With r2SCAN, we obtain for an In atom (neighbours O at 2.09, 2.12, 2.20 and 2.27 Å; H at 1.82 Å; nearest metal Zn at 3.02 Å; 1.82 Å from the defect) at interstitial H (charge -1; as H on metal; nearest metals In at 1.8 Å, In at 2.0 Å, Ga at 2.7 Å, Zn at 2.7 Å and Zn at 3.0 Å) in amorphous InGaZnO4 (remark: such values missed their lab check, which had only other elements; a learned potential made the glass; usually not the lowest form at this charge; includes a lasting rearrangement of the glass) a quadrupole coupling C_Q of ¹¹⁵In of 242 MHz and a field-gradient asymmetry η of 0.41.